Formula; Space group; Case; Method; Remark; Result
H2 adsorbed on θ-CuAl2(101) (Al/Cu-terminated); -; -; rev-vdW-DF2; -; "change in zero-point energy upon adsorption 0.03 eV; total net Bader charge summed over the adsorbate atoms -0.02 e; ΔΦ upon adsorption (1 adsorbate per 1.41 nm²) -0.01 eV; highest harmonic vibrational frequency of the adsorbate 4267 cm^-1"
wurtzite AlN; P63mc; Pd on Al's site, net spin 1 μB at charge -2 and 0 μB at charge -3; HISS + one-dimensional multiphonon theory with HSE06 coupling; "the carrier changes its orbital on the way; such values missed their lab check badly, and real capture can be far faster"; electron-capture cross section of the -2 charge state at 300 K, direct multiphonon process 2.6e-21 cm²
clean InSb (110); -; "reaction Ga(CH3)3(g) → Ga(CH3)2* + CH3* (dissociative adsorption; Ga(CH3)2 goes to the Sb atom and CH3 to the In atom) at two bonded surface atoms (bare In and bare Sb), lateral cell area of 1.80 nm²"; r²SCAN+rVV10; -; "net charge of the reacting Sb atom from Bader analysis of the transition state -0.65 e; net charge of the reacting In atom from Bader analysis of the transition state 0.67 e; net charge of the reacting Ga atom from Bader analysis of the transition state 1.13 e; net charge of the reacting C atom from Bader analysis of the transition state -0.44 e"
β-silicon nitride; P63/m, no. 176; technetium substituting for silicon (Tc_Si), charge +1, spin 1, about Cs symmetry, nucleus: Tc with 4 N at 1.83 to 1.92 Å, part of the defect and with the most spin; r²SCAN on HSE06 geometries; not checked against measurements; ⁹⁹Tc nuclear quadrupole coupling constant (NQCC), eQV_zz/h 18.0 MHz
BF3/monoclinic HfO2(001) adsorption system, bare surface; -; molecular adsorption, coverage 0.95 nm⁻²; HSE06-D3//r²SCAN+rVV10; "not checked against measurements; partly dissociated, with a bond stretched by over 18%; the surface is metastable, as it has a lower form; at best metastable, as a reacted form is lower in r2SCAN+rVV10; a bond of the surface opens"; adsorption energy E_ads (negative = exothermic) -3.01 eV
isolated slab with 8 metal-atom layers built from bulk P42/nmc Hf0.5Zr0.5O2 in the (100) orientation; -; orientation referred to a 3.6 Å × 3.6 Å × 5.2 Å cell, cation planes alternately Hf and Zr, peroxide formed by adding 1 O per 37 Å² to each face; r²SCAN+rVV10; "not checked against measurements; it may have no barrier to the lower form; only metastable"; "eff. coordination no., cation layer 1 from the higher-vacuum-level side 5.7; eff. coordination no., cation layer 2 from the higher-vacuum-level side 7.2; eff. coordination no., cation layer 3 from the higher-vacuum-level side 7.1; eff. coordination no., cation layer 4 from the higher-vacuum-level side 6.8; eff. coordination no., cation layer 5 from the higher-vacuum-level side 6.7; eff. coordination no., cation layer 6 from the higher-vacuum-level side 7.0"
a-InGaZnO4 model prepared by cooling at 3 K/ps; -; "Ga atom (bonded to 5 O; 3.66 Å from the defect) at an O vacancy holding one H (charge -1; as H on metal; the missing O was bonded to 2 Ga and 2 Zn; nearest metals Ga at 1.6 Å, Zn at 1.7 Å, Zn at 2.0 Å, Ga at 2.5 Å and Zn at 3.4 Å)"; LAK on r²SCAN geometries; "such values missed their lab check; a learned potential made the glass; it may ionize in a larger cell; metals trap two of the electrons, and in HSE06 such forms are almost never as stable as charge +1"; ⁷¹Ga quadrupole coupling C_Q (eQV_zz/h) 5.9 MHz
NH2 adsorbed on Mo(321) with an I precoverage of 6.3 nm⁻²; -; lateral cell area: 1.11 nm²; RPBE//rev-vdW-DF2; the same calculation in rev-vdW-DF2 missed its lab check on clean surfaces; "reaction energy of formation from gaseous NH3 and gaseous H2 -0.53 eV; shift in adsorption energy vs. the clean surface (positive if weaker) 0.79 eV"
low quartz (silicon dioxide); -; tin–fluorine complex (Sn_Si–F_i), charge-state-specific ground-state geometry; DD-r²SCAN; not checked against measurements; "relaxation volume in charge state -1 with the Fermi level at the valence band maximum 38.2 Å³; relaxation volume ΔV_rel of the -1 charge state, Fermi energy at the conduction band edge 17.6 Å³; formation energy shift per percent of tensile biaxial (001) strain, q = -1, at EF = EV -209 meV/%; minimum ∂E_form/∂ε over orientations, uniaxial tension along [100] with lateral relaxation, charge state -1, Fermi level at Ev -128 meV/%; max. dE_f/dε over orientations (uniaxial stress ∥ [100], tensile ε > 0, q = -1, EF = E_VBM) -70 meV/%"
(NH2 + H)/Si(100)-(2×1) (one pair per dimer, all NH2 on one side of the row); -; "C atom (bonded to 3 H and C; one of 2 alike) of intact adsorbed AlMe2(OiPr), at a coverage of 0.85/nm²"; PBEsol ΔSCF on r²SCAN+rVV10 geometries; not checked against measurements; C 1s core-level shift with respect to C bound to 3 H and one C in gas-phase dimethylaluminum isopropoxide (DMAI) -1.54 eV
rupture of the silicon–silicon bond in a SiH2F-SiH3 cluster representing silicon by HF together with H3O⁺ in aqueous medium; -; with 3 extra water molecules treated explicitly, 1 mol L⁻¹ preassembled etchant, via an associative pathway; LC-ωPBE-D3(BJ)/SMD//B3LYP-D4; "this method missed its lab check; the change with temperature is unreliable"; log10 k (Eyring, per bond, k in s⁻¹, 80 °C, 1 M preassociated etchant) -8.3
zinc blende indium(III) phosphide; -; oxygen–hydrogen complex (O_P–H_i), charge +2, Cs symmetry, local vibrational mode: the highest of 5, mainly a stretch of O-H; r2SCAN; the structure may be metastable in r2SCAN; "harmonic wavenumber ν̃ 3615 cm^-1; harmonic mode frequency ω (64-site supercell, Brillouin zone sampled at one point) 3623 cm^-1; ω_harm (defect H → D) 2631 cm^-1; harmonic vibrational frequency with ¹⁸O substituted for ¹⁶O at the defect O atom 3603 cm^-1"